Calculations on Mo on Mg's site in Mg2Mo3O8 [P63mc] (site 2b at 1/3 2/3 0.39) with r2SCAN with HSE06 band edges (remark: further charges may be stable) yield an unpaired electron number in the q = +3 state of 1, an unpaired electron number in the q = +2 state of 2, an unpaired electron number in the q = +1 state of 3 and an unpaired electron number in the q = 0 state of 2.